{"formula": "GePN3", "sg": "P21", "xc": "r2SCAN meta-GGA", "averaged LO-phonon energy E_LO [meV]": 93}
{"formula": "stannite-type copper magnesium tin sulfide", "case": "conduction-band electrons", "xc": "HSE06 + SOC", "absolute Seebeck coefficient S(T = 300 K) at doping level N = 1e+18 cm⁻³ [μV K⁻¹]": -300, "absolute Seebeck coefficient S(T = 300 K) at doping level N = 1e+19 cm⁻³ [μV K⁻¹]": -126, "absolute Seebeck coefficient S(T = 300 K) at doping level N = 1e+20 cm⁻³ [μV K⁻¹]": -35}
{"formula": "WAlO4", "sg": "Cmmm", "xc": "PBEsol+U", "ε(0)": 22.0}
{"formula": "HfZnCu2S4", "sg": "I-42m", "xc": "r2SCAN meta-GGA", "phonon cut-off frequency ν_max [cm-1]": 379, "ω_LO,max at Γ [cm-1]": 377, "phonon band centre [cm-1]": 196, "Debye characteristic temperature from the first moment of the phonon spectrum [K]": 376, "maximum phonon gap [cm-1]": 86, "zero-point vibrational energy (ZPVE) [meV atom⁻¹]": 36.4}
{"formula": "IrSrCl6", "sg": "C2/c", "xc": "r2SCAN+rVV10", "phonon band centre [cm-1]": 176, "Debye characteristic temperature from the first moment of the phonon spectrum [K]": 338, "maximum phonon gap [cm-1]": 46, "zero-point vibrational energy (ZPVE) [meV atom⁻¹]": 32.7, "c_V(298 K) [kJ/(kg K)]": 0.376}
{"formula": "ordered Hf0.5Ti0.5O2", "sg": "P-1", "case": "at 600 K", "xc": "r2SCAN meta-GGA", "third-order force as a percentage of the second-order force for classical thermal displacements": 18, "percentage contribution of four-phonon processes to the scattering of heat-carrying phonons": 8, "Wigner coherence term as a percentage of total κ_L": 23}
{"formula": "Ga4Pt2Ba", "sg": "Immm", "xc": "r2SCAN meta-GGA", "temperature coefficient of resistivity at 300 K [% per K]": 0.35, "77 K resistivity [uOhm cm]": 3.2, "ρ_wire (8 nm, 300 K, best of three axes) [uOhm cm]": 19, "electronic mean free path λ at T = 300 K weighted by contribution to the current [nm]": 9.6, "Drude momentum relaxation time at 300 K [fs]": 11, "electronic heat conductivity λ_e at 300 K by the Wiedemann–Franz–Lorenz law [W m-1 K-1]": 42}
{"formula": "CsMnBr3", "sg": "P63/mmc", "case": "at 300 K", "xc": "r2SCAN+U+rVV10", "frequency at 50% cumulative lattice thermal conductivity [cm-1]": 45, "frequency at 90% cumulative lattice thermal conductivity [cm-1]": 148}